NbAsS in Immm was studied in r2SCAN, from the optical spectrum, where its plasma frequency of the Drude term equals 3.36 eV. Within DFT-r2SCAN, Ba2FeTaO6 in Fm-3m is found to have a magnetic moment per atom of 0.00 μ_B/atom. Li8Tc in R-3 (no spin) was studied in DFT-r2SCAN, where its volume per atom equals 17.0 Å³/atom. CaPt in Cmcm was studied in DFT-r2SCAN, where its magnetic moment per atom equals 0.00 μ_B/atom. HfSiTe4 in Cmc21 was studied in HSE06+D3, where its magnetic moment per atom equals 0.00 μ_B/atom. La₂ZnGe₆ in Amm2 was studied in DFT-r2SCAN, where its E_form equals -0.43 eV atom⁻¹. Within DFT-r2SCAN, ScTiN in P3m1 is found to have a highest magnetic moment on any atom of 0.10 μB, a magnetic polarization J of 0.09 T and an absolute spin polarisation at the Fermi level of 54 %. R-13 (CClF₃) in Cmc2₁ was studied in rev-vdW-DF2, where its E_form equals -1.48 eV atom⁻¹. Within DFT-HSE06, CaZrN₂ in R3̄m is found to have a calculated minimum direct energy gap of 2.14 eV. Pt₂CuZn in Fm3̄m was studied in DFT-PBEsol, where its rigidity modulus equals 66 GPa and its Young's modulus E equals 180 GPa. Within DFT-r2SCAN, Pd₃Te₂ in R32 is found to have a magnetic moment per atom of 0.00 μ_B/atom. Within DFT-HSE06, Rb₂LiYF₆ in Fm3̄m is found to have a static εr of 10.4. Ni₂MnO₄ in Cmmm was studied in DFT-r2SCAN, where its volume per atom equals 10.0 Å³/atom. BaTiCuAs2 in I-4m2 was studied in DFT-r2SCAN, where its rms Fermi velocity equals 2.59 10⁵ m/s and its ratio of the second-smallest to the smallest plasma frequency equals 1.6. Within a thermal average over PBEsol's bands (fitted to HSE06's, with spin-orbit coupling), 6R-lead diiodide (carriers: holes) is found to have a conductivity effective mass of holes from the HSE06 band structure of 0.696 m_e. AuScO₂ in R3̄m was studied in DFT-HSE06, where its calculated energy band gap equals 2.95 eV.